Calculated properties

Compound; Space group; Case; Functional; Remark; Result
gas-phase cleavage of the parent ion CF3OH⁺ into the fragment ion CF2OH⁺ and atomic F; -; parent molecule: trifluoromethanol; ωB97M-V//ωB97X-D3(BJ); not checked against measurements; D(0 K) 0.36 eV
the gas-phase reaction Si(OH)(OtBu)3 + HF → SiF(OH)(OtBu)2 + tBuOH; -; -; PBE0-D3(BJ); "not checked against measurements; the barrier from the reactants' complex may be much higher"; "single-step enthalpy barrier at 298 K from separated reactants 50.7 kJ/mol; entropic term ΔS‡ of the one-step barrier at 298 K and 1 bar, measured from separated reactants -166 J/(mol K)"
amorphous InGaZnO_x (In/Ga/Zn molar ratio 3/1/1); -; "Ga atom (bonded to 4 O; 3.83 Å from the defect) at an O vacancy (charge 0; the missing O was bonded to 2 In and 2 Zn; nearest metals In at 1.7 Å, Zn at 2.1 Å, In at 2.2 Å, Zn at 2.6 Å and Ga at 3.2 Å)"; HSE06 on r2SCAN geometries; "such values missed their lab check; a learned potential made the glass; the sign means little, as η is near 1"; ⁷¹Ga quadrupole coupling C_Q (eQV_zz/h) 22.6 MHz
clean NiAl(110) surface; -; "F atom (bonded to Mo, and to Al of the surface; F-Mo 2.08 Å, F-surface Al 1.82 Å; one of 2 alike) of intact adsorbed MoF6, coverage = 1.08/nm2"; r2SCAN ΔSCF on r2SCAN+rVV10 geometries; "its lab check passed, but had no case like this; partly dissociated, with a bond stretched by over 18%"; F 1s BE (vs. EF, one-point calibration to experiment) 684.90 eV
the reaction CH2CNC* → CH2C* + CN* on Co(0001); -; -; optB88-vdW//rev-vdW-DF2; not checked against measurements; ΔEr (each adsorbed species calculated separately) -0.85 eV
single gas-phase pair of neutral Ar and K atoms; -; energetically most favorable electronic state identified; scalar-relativistic r2SCAN; -; "E(HOMO) at a distance of 1 Å -2.55 eV; E(HOMO) at a distance of 1.1 Å -2.06 eV; E(HOMO) at a distance of 1.2 Å -2.91 eV; E(HOMO) at a distance of 1.3 Å -2.70 eV; E(HOMO) at a distance of 1.4 Å -2.71 eV; E(HOMO) at a distance of 1.5 Å -2.53 eV"
silicon; -; vacancy neighboring substitutional In (VSi–InSi), charge 0, spin 1/2, about C2h symmetry, nucleus: In with 6 Si at 2.85 to 2.87 Å, part of the defect, 2.85 Å from the atom with the most spin; r2SCAN on HSE06 geometries; "sensitive to the k-mesh; the isotropic part lacks core polarization; in a test radical the isotropic part was over 25% off the all-electron value"; "¹¹⁵In isotropic hyperfine constant -312 MHz; axial hyperfine parameter b for indium-115 (with A∥ = a + 2b) -3.78 MHz"
hydroxylated α-Al2O3(0001), with 15.3 bridging OH per nm²; -; "band of the O-H stretch of hydrogen-bonded OH bonded to two Al (the highest in wavenumber of 3 such; one mode per cell) at the reacting site after the step O-H* + MoF6 → O-MoF5* + HF, 1.4 nm² cell"; DFT-PBEsol; the product may have lower forms; mean length of the bonds involved in the stretch 0.971 angstrom
InGaZnO4 (amorphous); -; "O atom (bonded to 2 In and 1 Ga; to 3 In and 1 Ga without the defect; 2.36 Å from the defect) at an O vacancy holding one H (charge +1; as H on metal; the missing O was bonded to 3 In and 1 Ga; nearest metals In at 1.9 Å, In at 2.1 Å, Ga at 2.4 Å, In at 2.4 Å and Ga at 3.3 Å)"; HSE06 on r2SCAN geometries; "such values missed their lab check; a learned potential made the glass; includes a lasting rearrangement of the glass"; ¹⁷O QCC (C_Q) 6.21 MHz
freestanding (101)-oriented Hf0.5Zr0.5O2 thin film 8 cation layers thick, cut from the ferroelectric orthorhombic Pca2_1 phase; -; clean slab, c as the polar axis, Hf layers alternating with Zr layers; r2SCAN+rVV10; not checked against measurements; "cation Bader charge averaged over cation layer 7 (layer 1 at the positive polar face) 2.66 e; cation Bader charge averaged over cation layer 8 (layer 1 at the positive polar face) 2.59 e"
gas-phase NH2⁺ formation via e⁻ + Ir(NH2)2 → Ir(NH2) + NH2⁺ + 2e⁻; -; -; CCSD(T)//ωB97X-D3(BJ); not checked against measurements; reaction threshold energy from thermochemistry at 0 K 14.84 eV
the reaction MoBr4* + SiCl3* → MoBr3* + SiBrCl3* on Si-terminated tetragonal MoSi2(112); -; -; r2SCAN+rVV10//rev-vdW-DF2; this method puts whole depositions too far uphill; ΔEr (each adsorbed species calculated separately) -0.44 eV
unsupported (111) nanosheet comprising 8 cationic layers of m-ZrO2 (P21/c); -; after in-plane lattice relaxation, areas referred to the as-cut slab, bare surfaces; one-shot HSE06 on r2SCAN+rVV10 orbitals and geometries; "not checked against measurements; the k-mesh can miss a band edge"; χ (bulk CBM, two-surface average) 2.64 eV
MoCl2* → MoCl* + Cl* on Mo(110) with 7.1 × 10¹⁴ Cl atoms/cm² present beforehand; -; periodic surface cell of 1.12 square nanometres; optB88-vdW//rev-vdW-DF2; "the same calculation in rev-vdW-DF2 missed its lab check on clean surfaces' barriers; the layer rearranges into a higher form than its reference, and a lower one may exist; the saddle has no imaginary mode on a rigid slab"; "activation energy (Ea) relative to the adsorbed reactant state 0.60 eV; reverse Ea relative to isolated adsorbed products 0.52 eV"
the Si-terminated fluorite NiSi2(111) / 8 N atoms per nm² / Si-terminated fluorite NiSi2(111) junction; -; listed from the bottom up, close-packed rows parallel, the two leads twinned; DFT-r2SCAN; "this method missed its lab check; an idealized interface; the parted faces rebuild; a lower structure may exist"; work of separation for the easiest cleavage plane 2.03 J/m^2
monoclinic hafnium oxide; P21/c; missing O atom neighboring a F dopant on an O site (VO–FO), O sites with 4 Hf ligands, mean bond length 2.20 Å, and 3 Hf ligands, mean bond length 2.08 Å, net spin moment 1 μB when the charge is +2 and 0 μB when it is +1, metastable geometry at charge +2; DFT-HSE06; "the pair isn't bound at some charges; such barriers missed their lab check, and real ones can be far lower"; "Eb,n (classical, CC diagram, q = +2 before capture) 0.46 eV; Marcus barrier for electron capture in charge state +2 0.43 eV"
face-centered cubic Cu(100) with one adsorbed Si atom in each surface cell; -; periodic surface cell of 102 Å²; DFT-r2SCAN; not checked against measurements; "share of surface-reflected electrons that conserve k∥ 0.50; R_inter (fraction of electrons reflected into another band) 0.00"
the gas-phase dissociative electron attachment e⁻ + Mo(NtBu)2Cl2 → Mo(NtBu)2Cl⁻ + Cl; -; -; B2GP-PLYP-D3(BJ)//ωB97X-D3(BJ); not checked against measurements; reaction threshold energy from thermochemistry at 0 K 2.89 eV
(101) surface of α-cristobalite SiO2 with a single-silanol density of 4.9 nm⁻²; -; "etch step (*O)3Zr(OH) + HCl(g) → (*O)3ZrCl + H2O(g) (HCl replacing OH; Zr in place of the reacting Si atom), lateral cell size: 1.63 nm²"; HSE06-D3(BJ)//r2SCAN+rVV10; "the saddle covers only a later part of the step; the saddle may be that of another motion"; calculated Eg of the thin slab at the TS, surface states included 7.06 eV
fully strained (unrelaxed in-plane) epitaxial Ta layer on Ir(111); -; -; RPBE; the same calculation in r2SCAN+rVV10 missed its lab check on wetting; "differential formation energy per atom of monolayer 1, unstrained bulk metal reference (wetting if negative) 0.04 eV; differential formation energy per atom of monolayer 2 (reference: unstrained bulk metal) 0.21 eV; differential formation energy per atom of monolayer 3 (reference: unstrained bulk metal) 0.41 eV; change in surface free energy from the first ML at 0 K, with the metal chemical potential set to the bulk metal 0.09 J/m^2; average energy per atom to desorb the whole first monolayer as free atoms 7.44 eV; burial energy per atom of the first monolayer, below the substrate's top layer -1.03 eV"
the gas-phase dissociative ionization e⁻ + GaH2Me → GaHMe + H⁺ + 2 e⁻; -; -; ωB97M-V//ωB97X-D3(BJ); not checked against measurements; reaction threshold energy from thermochemistry at 0 K 16.86 eV
beta-silicon nitride; -; H in an interstitial position neighboring a Si-on-N antisite (H_i–Si_N), charge 0, on the N site with 3 Si at 1.73 to 1.74 Å, atom: N with 3 Si at 1.71 to 1.76 Å, 2.8 Å from the defect; PBEsol ΔSCF on r2SCAN geometries; such values missed their lab check; "N 1s core-level shift relative to the same site in the perfect crystal -0.27 eV; ΔEB(N 1s) relative to the perfect-crystal N site average -0.17 eV"
gas-phase dissociation SiH2Me2 → SiHMe2 + H; -; -; ωB97M-V//ωB97X-D3(BJ); not checked against measurements; bond strength (BDE, 0 K) 4.01 eV
single gas-phase pair of neutral He and Te atoms; -; lowest potential curve found, separated-atom asymptote set to zero; scalar-relativistic r2SCAN; not checked against measurements; "V(r = 0.8 Å) 57.92 eV; V(r = 0.9 Å) 36.07 eV; V(r = 1 Å) 22.59 eV; V(r = 1.1 Å) 14.31 eV; V(r = 1.2 Å) 9.249 eV; V(r = 1.3 Å) 6.157 eV"